Calculated properties

Within r2SCAN, Al substituting for W at the coincidence interface of tetragonal WSi2(110) with Ta-terminated WC-type TaN(0001) (substituting on the most compressed W site, one solute atom per 0.71 nm², matched at 4:9 surface cells, rotated by 0.2°, TaN strained by 3.1% and 2.3%) (remark: not checked against measurements; an idealized interface, with no sites tried inside the TaN) is found to have an energy of the segregated solute minus that of the solute on a substitutional site in bulk WSi2 of -0.26 eV.
Within r2SCAN, V on Si's site in MoSi2 in I4/mmm (rich limits set by the pure elements or spontaneous vacancies, ignoring other compounds) (remark: not checked against measurements; may not be converged with the cell's size) is found to have a defect formation energy of dissolved V, Mo-rich chemical potentials, bulk V reference of 1.13 eV and a defect formation energy of dissolved V, Si-rich chemical potentials, bulk V reference of 1.84 eV.
Within LDA, perovskite SrZrO3 with 1 Mg for Zr and 2 Nb for Zr in 8 formula units (lowest arrangement found, stress-free, space group P-1, pseudocubic axes a ≤ b ≤ c) (remark: the same calculation in PBEsol on the r2SCAN+rVV10 structure missed its lab check) is found to have an ε∞ along a of 4.75, a relative permittivity at optical frequencies for E ∥ b of 4.72 and an optical permittivity ε∞ along c of 4.74.
Within RPBE, CeO2 in Fm-3m (fluorite-type structure, in tension along [100], other stresses relaxed) (remark: past the first instability in r2SCAN) is found to have a tensile Cauchy stress σ at a strain of 22.5% of 48.4 GPa, a tensile Cauchy stress σ at a strain of 25% of 51.8 GPa, a tensile Cauchy stress σ at a strain of 27.5% of 54.8 GPa, a tensile Cauchy stress σ at a strain of 30% of 57.3 GPa, a tensile Cauchy stress σ at a strain of 32.5% of 59.4 GPa and a tensile Cauchy stress σ at a strain of 35% of 60.9 GPa.
the CH3CH2CH2* → CH3CH2CH* + H* step on a η2-CuAl(001) slab with Al/Cu termination, Miller indices referred to axes b < c < a was studied in optB88-vdW//rev-vdW-DF2 (remark: the same calculation in rev-vdW-DF2 missed its lab check; the barrier may be too low, as DFT didn't follow the whole path), where its activation energy from the adsorbed reactant equals 1.89 eV.
Within HSE06//r2SCAN+rVV10, the reaction H(surface) + HCl(g) → Cl(surface) + H2(g) on Cl-substituted H/4H-SiC(000-1) (one H atop each outermost C, 3.1 H per nm² replaced) (0.98 nm² cell) (remark: r2SCAN+rVV10 missed its lab check on metals; on the hexagonally stacked one of this polytype's two terraces) is found to have an integral reaction energy at this coverage, averaged from zero coverage of 0.98 eV and an interval-averaged reaction energy (coverage from 1.0/nm² to the current coverage) of 1.00 eV.
The adsorbed product of the step O-Ru(C5H5)* + O3 → O-Ru(C5H5O3)* (earlier: RuCp2 binds at O-H and loses Cp as CpH) on α-cristobalite SiO2(101) with 4.9 single silanols per nm² (coverage 0.61 per nm²) was studied in r2SCAN on r2SCAN+rVV10 geometries (remark: the product may have lower forms), where its ΔVL on adsorption with respect to the adsorbate-free substrate equals -0.13 eV.
polar Pca2₁ HfO2 containing Be on 3.12% of cation sites together with compensating O-site vacancies on 1.56% of O sites ((111) film at 0% biaxial strain, one quasi-random Hf31BeO63 cell, uniform polarization reversal with oxygen crossing the cation planes, through Pbcm) was studied in LDA (remark: the same calculation in r2SCAN+rVV10 missed its lab check; real films switch at far lower fields), where its intrinsic coercive field from the maximum slope of the switching path, forward equals 26.7 MV/cm and its homogeneous-switching coercive field from the path's steepest slope, backward equals 18.8 MV/cm.
the reaction Ir(C2H4)2(Cp)* + O* → Ir(C2H4)2* + cyclo[CH(O)CHCHCHCH]* on Ir(111) precovered with 5.0 O per nm² (1.61 nm² cell) was studied in harmonic transition-state theory on optB88-vdW//rev-vdW-DF2 (remark: the same calculation in rev-vdW-DF2 missed its lab check on clean surfaces' barriers; the path may rise further; only an estimate, as no saddle converged; may be too fast, as any rise to the separated fragments isn't counted), where its log10 of the forward rate constant in s⁻¹ at 200 °C, per site at unit coverages equals -0.6, its log10 of the forward rate constant in s⁻¹ at 300 °C, per site at unit coverages equals 1.9 and its log10 of the forward rate constant in s⁻¹ at 400 °C, per site at unit coverages equals 3.6.
an extra Mg atom in amorphous Ru50Zr50 (relaxed from the largest voids, mean over sites) was studied in RPBE on r2SCAN geometries (remark: not checked against measurements; a learned potential made the glass; some hops end in hardly any well), where its solution energy at the transition state of the lowest-barrier hop (bulk Mg reference) equals 1.61 eV.
thermal ALD of ZrAl3 on Al-terminated D023-ZrAl3(110) from ZrF4, then AlH3(N(CH3)3) (doses: 10 Pa for 2 s then 100 Pa for 10 s, with 5 s purges) was studied in a mean-field microkinetic model on RPBE//rev-vdW-DF2 (worse than guessing on published processes) (remark: this model missed its lab check; some by-products' volatility is assumed; the cycles deposit an excess of the co-reactant's metal, off the film's composition; the co-reactant alone keeps depositing its own metal), where its net Al growth per cycle at 300 °C equals 1.2e+06 atoms/nm² and its net Zr growth per cycle at 300 °C equals 1.8 atoms/nm².
The O atom (of those within 4 Å) whose 1s level changes most at interstitial H (charge -1) in amorphous Ga2O3 was studied in LAK ΔSCF on r2SCAN geometries (remark: not checked against measurements; a learned potential made the glass; some sites aren't minima in HSE06; some sites include a lasting rearrangement of the glass; most sites probably have a lower form), where its 1-sigma scatter of the oxygen 1s core-electron binding energy shift (ΔCEBE) across 33 sites equals 0.48 eV.